formula, symmetry, case, method, remark, result
CaZn9Si2, I41/amd, (001) surface, r2SCAN meta-GGA, -, work function Φ 4.27 eV
Zn₂CoGa₃O₈, R3̄m, temperature: 300, r2SCAN meta-GGA, -, κL along c at 300 K (r2SCAN-BTE) 28.09 W/mK
Ga₂Se₅, C2, -, "r2SCANh, of the electrons alone, at long wavelengths", -, double refraction 0.604; refractive index 2.512
KCdP₃, P2₁2₁2₁, -, r2SCAN meta-GGA, -, rigidity modulus 23 GPa; E-modulus 57 GPa
SrCu₂Sn₂Te₄, Cm, -, r2SCAN+rVV10, -, computed bandgap 0.45 eV
monoclinic AlNbO₄, -, -, "r2SCAN, Reuss's bound at 300 K", -, "BR (300 K, r2SCAN) 187.2 GPa"
PdPtAl₄, P4/mmm, -, r2SCAN meta-GGA, -, magnetic moment per atom 0.00 μ_B/atom
Sc₄GaGe₃O₄, P4̄m2, (203) facet, r2SCAN meta-GGA, -, γ_surf 1.00 J m⁻²
Zr₅Cl₄, P3̄m1, (0001) facet, r2SCAN meta-GGA, -, γ_surf 0.03 J m⁻²
Sc₃P₂S, P6₃/mmc, -, r2SCAN meta-GGA, -, rigidity modulus 70 GPa; E-modulus 171 GPa
CsNiO₂, P1, -, r2SCAN+U, -, magnetic moment per atom 0.05 μ_B/atom
CsGa₅Sb₆, Pnn2, "wavelength: 670, thickness: 2000, diameter: 20, bias: 3, gap: HSE06, bands: semilocal", "a photodiode's simulation (drift-diffusion, with HSE06's gap and AMSET on r2SCAN's bands)", -, photodiode f_3dB 4.13 GHz; QE (λ = 670 nm) 100 %; bandwidth-efficiency product 4.13 GHz; saturation current density J_sat 258.9 A/cm²
Ag₃Au₃Ge₁₀P₁₂, R3m, (404̄1) facet, r2SCAN meta-GGA, may be polar, γ_surf 0.86 J m⁻²
Pb₄La₄Ti₇O₂₄, P3, -, "r2SCANh, of the electrons alone, at long wavelengths", -, refractive index 2.441; double refraction 0.129
Cs₆Ta₅ReOCl₄F₃₀, P1, -, r2SCAN+rVV10, -, rigidity modulus 5 GPa; E-modulus 14 GPa
ordered Co₂BeGe₀.₅Si₀.₅, P4/mmm, -, r2SCAN meta-GGA, -, largest atomic magnetic moment 0.48 μ_B; magnetization 0.00 T; unsigned degree of spin polarisation at EF 0.00 %; energetic preference for ferromagnetism over the lowest-lying alternative ordering -17 meV per magnetic atom